Computed values

Compound & Symmetry & Functional & Mean linear thermal expansion at 300 K by r2SCAN [10⁻⁶/K] & Mean linear thermal expansion from 300 to 1000 K by r2SCAN [10⁻⁶/K] & Mean Grüneisen parameter at 300 K by r2SCAN & Thermal pressure coefficient at 300 K by r2SCAN [MPa/K] \\
\hline
orthorhombic Zr₃₆Ni₁₁BiN₁₂ & No. 25 & r2SCAN, quasi-harmonic to first order & 7.3 & 8.0 & 1.52 & 3.47 \\